At the HSE level, Mg on Ti's site next to a vacancy of O in rutile TiO2 in P42/mnm (charge -1, spin 1/2, about C1 symmetry, nucleus: O with 2 Ti at 1.83 to 1.97 Å and 1 Mg at 1.97 Å, 1.97 Å from the atom with the most spin) (remark: the sign means little, as η is near 1) shows an electric quadrupole interaction constant eQV_zz/h of O-17 of -1.94 MHz and a η_EFG of 0.92.

According to r²SCAN on HSE06 geometries, Tc_Mg in MgO in Fm-3m, no. 225 (charge 0, spin 1/2, about D4h symmetry, nucleus: O with 5 Mg at 2.07 to 2.12 Å and 1 Tc at 2.15 Å, 2.15 Å from the atom with the most spin, mean of 4 alike) has an electric quadrupole interaction constant eQV_zz/h of O-17 of -2.21 MHz and a net spin within the atom's Voronoi cell of 0.043 electrons.

At the r²SCAN on HSE06 geometries level, the Mg_Zr-N_O complex in monoclinic ZrO2 in P21/c, no. 14 (charge 0, spin 1/2, on the O site with 3 Zr at a mean 2.09 Å, about C1 symmetry, nucleus: O with 3 Zr at 2.03 to 2.14 Å, 2.67 Å from the atom with the most spin) shows an electric quadrupole interaction constant eQV_zz/h of O-17 of -0.46 MHz and a net spin within the atom's Voronoi cell of 0.037 electrons.

At the PBEsol on HSE06 geometries level, N on O's site next to a vacancy of Al in theta-Al2O3 in C2/m (charge +1, spin 1/2, on the Al site with 4 O at a mean 1.77 Å and the O site with 3 Al at a mean 1.83 Å, about C1 symmetry, nucleus: O with 1 N at 1.20 Å and 2 Al at 2.00 to 2.07 Å, 1.2 Å from the atom with the most spin) (remark: the sign means little, as η is near 1) shows an electric quadrupole interaction constant eQV_zz/h of O-17 of -5.23 MHz.

At the r²SCAN on HSE06 geometries level, the Mg_Hf-Si_Hf complex in o-HfO2 in Pca21, no. 29 (charge -3, spin 1/2, about C1 symmetry, nucleus: O with 1 Si at 1.67 Å, 1 Mg at 2.11 Å and 1 Hf at 2.14 Å, 1.67 Å from the atom with the most spin) (remark: the electron may be partly the host's own; the sign means little, as η is near 1) shows an electric quadrupole interaction constant eQV_zz/h of O-17 of 2.78 MHz.

At the r²SCAN on HSE06 geometries level, the N_O-N_O complex in ZrSiO4 in I41/amd, no. 141 (charge -1, spin 1/2, about C1 symmetry, nucleus: O with 1 Si at 1.62 Å and 2 Zr at 2.21 to 2.24 Å, 2.87 Å from the atom with the most spin) (remark: this charge is never the stable one; the sign means little, as η is near 1) shows an electric quadrupole interaction constant eQV_zz/h of O-17 of 2.35 MHz.

According to r²SCAN on HSE06 geometries, the Al_La-Sr_La complex in A-type La2O3 (charge 0, spin 1/2, about C1 symmetry, nucleus: O with 5 La at 2.63 to 2.79 Å and 3 O at 2.74 to 2.98 Å, with the most spin) (remark: a lower, rearranged state exists) has an electric quadrupole interaction constant eQV_zz/h of O-17 of -13.1 MHz and a net spin within the atom's Voronoi cell of 0.745 electrons.

At the DD-PBE0 on HSE06 geometries level, the B_Si-Y_Hf complex in HfSiO4 in I41/amd, no. 141 (charge -1, spin 1/2, about Cs symmetry, nucleus: O with 1 B at 1.48 Å, 1 Hf at 2.20 Å and 1 Y at 2.44 Å, with the most spin) (remark: the sign means little, as η is near 1) shows an electric quadrupole interaction constant eQV_zz/h of O-17 of 9.01 MHz.

At the r²SCAN on HSE06 geometries level, the Si_Ga-Zn_Ga complex in monoclinic Ga2O3 (charge +1, spin 1/2, on the Ga site with 4 O at a mean 1.84 Å and the Ga site with 4 O at a mean 1.84 Å, about C1 symmetry, nucleus: O with 2 Ga at 1.91 to 2.03 Å and 1 Zn at 2.02 Å, with the most spin) shows an electric quadrupole interaction constant eQV_zz/h of O-17 of -7.58 MHz and a net spin within the atom's Voronoi cell of 0.627 electrons.

At the r²SCAN on HSE06 geometries level, interstitial O next to interstitial O in cubic Y2O3 in Ia-3 (charge -1, spin 1/2, about C1 symmetry, nucleus: O with 1 O at 2.22 Å and 4 Y at 2.26 to 2.39 Å, part of the defect and with the most spin) (remark: this charge is never the stable one) shows an electric quadrupole interaction constant eQV_zz/h of O-17 of -9.98 MHz and a net spin within the atom's Voronoi cell of 0.534 electrons.

At the HSE level, the Ag_Zn-N_O complex in wurtzite ZnO in P63mc, no. 186 (charge +2, spin 1, about Cs symmetry, nucleus: O with 4 Zn at 1.91 to 2.06 Å, 4.68 Å from the atom with the most spin) (remark: the sign means little, as η is near 1) shows an electric quadrupole interaction constant eQV_zz/h of O-17 of 1.32 MHz and a η_EFG of 0.97.